* free-standing rutile (P42/mnm) TiO₂(001) slab with 10 cation layers, 2×2 lateral supercell (A = 84 Å²), top and bottom surfaces each carrying 4 NH₃: r2SCAN+rVV10 (remark: not checked against measurements) avg. M–OH bond length (surface OH, bound to 2 cations) 2.04 Å, avg. OH Bader charge (at the surface, bound to 2 cations) -0.68 e
* free-standing (001) slab of polar orthorhombic (Pca21) ZrO₂ with 6 cation layers, polar axis along c, 1×2 cell, OH⁻ added to the positive face and H⁺ to the negative face, 1 of each per 53 Å² cell: r2SCAN+rVV10 (remark: not checked against measurements) ⟨d(M–OH)⟩ for μ_2-OH on the P− face 2.20 Å, ⟨q_Bader⟩ for OH coordinated by 2 cations on the negative polar face -0.71 e
* free-standing (001) slab of polar orthorhombic (Pca21) Hf₀.₅Zr₀.₅O₂ with 6 cation layers, polar axis c, Hf and Zr in alternate planes, at +3% biaxial strain, with 1 × (OH⁻ added on the positive face and H⁺ added on the negative face) per 28 Å² cell: r2SCAN+rVV10 (remark: not checked against measurements) ⟨d(M–OH)⟩ for μ_2-OH on the P− face 2.21 Å, ⟨q_Bader⟩ for OH coordinated by 2 cations on the negative polar face -0.69 e
* unsupported 3-cation-layer HfO₂ (111) slab cleaved from the monoclinic P21/c phase, after adsorption of 4 H₂O per 49 Å² on each of the two surfaces: r2SCAN+rVV10 (remark: not checked against measurements) avg. M–OH bond length (surface OH, bound to 2 cations) 2.14 Å, avg. OH Bader charge (at the surface, bound to 2 cations) -0.69 e, average metal–H₂O bond length of surface μ_1-H₂O 2.37 Å, mean Bader charge q_B of surface H₂O ligands bound to 1 metal centre 0.02 e